Calculated properties

SrRu2S6 [P-31m] | DFT-PBEsol | heat of formation: -0.61 eV atom⁻¹
VNi2Ga [P4/mmm] | DFT-r2SCAN | heat of formation: -0.26 eV atom⁻¹
Cr2AgN [Pmmn] | DFT-r2SCAN (remark: not the ground state; doubtful: it includes the strain energy of another functional's geometry) | heat of formation: -0.08 eV atom⁻¹
BiAsTe3 [P21/m] | DFT-PBEsol | heat of formation: -0.07 eV atom⁻¹